Computed values

r2SCAN run on diffusion of the Al self-interstitial along the coincidence interface of IrAl(110) with Ta-terminated WC-type TaN(0001), 9:16 coincidence cell, rotation angle 5.9°, TaN strained by -0.4% and -4.2% (remark: this method missed its lab check; an idealized interface) finished: defect segregation energy with respect to bulk IrAl (negative = bound) = -4.11 eV
RPBE run on Al self-interstitial migration along the CsCl-type IrAl Σ3[11̄0](112) STGB (remark: not checked against measurements) finished: defect segregation energy with respect to bulk IrAl (negative = bound) = -2.91 eV